DFT results

BiRhS (space group No. 198), (100) facet; r2SCAN+rVV10; surface energy per unit area: 1.11 J/m2
Zr$_2$CCl$_2$ (space group No. 166); vdW-DF3-opt2; E$_{exfol}$: 16.9 meV Å⁻²
C14 CeOs2 (space group P63/mmc); PBE; mass per unit volume: 15.60 g/cc; signed distance to the hull of all other phases (positive above): -104 meV atom⁻¹; E$_{coh}$: 7.29 eV/atom; D(E$_F$): 1.21 per eV per atom
B2 TaRu (space group No. 221), (211) facet; PBE; surface energy per unit area: 2.04 J/m2